DFT-PBE predicts that a 2D sheet of TiWSe4 has an E_f of -0.70 eV per atom.